{"formula": "gas-phase dissociative electron attachment e⁻ + In(C5Me5)Me2 → InMe2 + C5Me5⁻", "xc": "B2GP-PLYP-D3(BJ)//ωB97X-D3(BJ)", "remark": "not checked against measurements", "0 K thermochemical threshold energy [eV]": 1.16}